When the (010) facet of SiCO4 (No. 9) (11.7 Å thick) is calculated with PBE0@PBE, the computed E_g^dir is 6.025 eV.
When the (10-11) facet of ilmenite-type zinc metatitanate (No. 148) (8.4 Å thick) is calculated with PBEsol, the ionisation energy is 6.73 eV.
When the (11-20) surface of Ti3NbAl2C2 (P3m1) (6.1 Å film) is calculated with PBE, the nearest-neighbor distance averaged over all atoms is 2.218 angstrom, the extent of the slab's atomic coordinates along the surface normal is 4.584 angstrom and the shortest nearest-neighbor distance is 1.991 angstrom.
When the (001) surface of NaAsF6 (Fm-3m) (12.1 Å film) is calculated with PBEsol, the specific surface energy is 0.08 J/m².
We ran r2SCAN on a neutral Na vacancy (site 3 of 4) in Na6AsPS8 (P-4) (32-atom cell, from the pure elements) and found that its formation enthalpy is 3.31 eV.
We ran PBE+D3(BJ) on a sheet of 1T-SnSSe (5 ML) and found that its cleavage energy E_cl is 0.37 J/m².
We ran LDA on Ga4TeSe3 (No. 156) and found that its computed widest DOS gap near the Fermi level E_F is 0.311 eV and its computed HOMO-LUMO gap is 0.311 eV.
We ran r2SCAN on a sheet of As2Sb2Br3Cl3I6 (remark: doubtful) and found that its ionisation energy is 7.00 eV.
We ran PET-MAD-S 1.6 (machine-learned potential) on the (10-10) facet of δ2-molybdenum mononitride (5.0 Å thick) and found that its specific surface energy is 0.72 J/m².
We ran PET-OMat-S (machine-learned potential) on the (11-20) facet of PdNiIn3 intermetallic (No. 156) (4.4 Å thick) and found that its specific surface energy is 0.76 J/m².
We ran PBE0 on Sc4Y2O9 (R3) and found that its computed widest DOS gap near the Fermi level E_F is 6.153 eV and its computed HOMO-LUMO gap is 6.153 eV.
As measured, ZnSe (F-43m) has an ionisation energy of 6.7 eV (approximate value). We ran rev-vdW-DF2 on the (10-10) surface of wurtzite ZnSe (P63mc) (3.4 Å film) and found that its ionisation energy is 5.78 eV.
We ran PBEsol on the neutral V_C defect in Hf2ZrCN2 (No. 44) (30-atom host supercell) and found that its electronic density of states near the Fermi level (within about 0.4 eV) is 0.274 states/eV per atom.
We ran PBE on the (10-11) surface of Au4Ag (R-3m) (7.6 Å film) and found that its electronic density of states near the Fermi level (within about 0.2 eV) is 0.299 states/eV per atom.
We ran MACE-MPA-0 (machine-learned potential) on a neutral Te vacancy (site 7 of 7) in GeBi2Sb2Te7 (P3m1) (48-atom cell, from the pure elements) (remark: doubtful: it includes the strain energy of another functional's geometry) and found that its formation enthalpy is 1.34 eV.
When the (001) facet of nickel monosilicide (No. 59) (4.7 Å thick) is calculated with LDA (remark: doubtful), the electronic density of states near the Fermi level (within about 0.2 eV) is 0.353 states/eV per atom.
We ran rev-vdW-DF2 on a sheet of zinc chloride (No. 166) (3 ML) and found that its cleavage energy E_cl is 0.22 J/m².
We ran PBE0@PBE on the (11-20) facet of bromellite (beryllium oxide) (10.8 Å thick) and found that its ionisation energy is 9.05 eV.
We ran RPBE+D3 on a sheet of BiSbSe2Te (No. 160) (2 ML) and found that its ionisation energy is 5.40 eV.
When a neutral In vacancy (8-fold site) in In5Bi (R-3m) (24-atom cell) is calculated with PBE, the electronic density of states near the Fermi level (within about 0.4 eV) is 0.466 states/eV per atom.
When a sheet of zirconium tin sulfide (ZrSnS4) (No. 10) (layer number N = 1) is calculated with rVV10, the electron affinity (EA) is 6.47 eV.
We ran r2SCAN+rVV10 on the Sb_Ge defect in Ti4Si3Ge (No. 69) (1/4 substitution) (remark: doubtful: it includes the strain energy of another functional's geometry) and found that its substitution energy E_sub is 0.92 eV.
When the (100) facet of titanium iridium oxide (TiIrO4) (No. 65) (6.4 Å thick) is calculated with rev-vdW-DF2+U (remark: doubtful: it includes the strain energy of another functional's geometry), the specific surface energy is 1.49 J/m².
When Tc3Ni intermetallic (No. 221) is calculated with MACE-MPA-0 (machine-learned potential), the G_H is 117.8 GPa, the Hill-averaged Young's modulus is 313.6 GPa, the highest Γ-point phonon frequency of the simulation cell is 194.6 cm-1, the mixing enthalpy (reference states: Tc and Ni, both in space group Fm-3m) is -52.34 meV atom⁻¹, the VRH Poisson's ratio is 0.332 and the longitudinal wave velocity of the polycrystalline aggregate is 6.569 km s⁻¹.